First-principles data

At the r2SCAN level, Al₄Fe₃Mn₂ (space group I4/mmm, No. 139) shows a magnetic moment per atom of 0.00 Bohr magnetons per atom.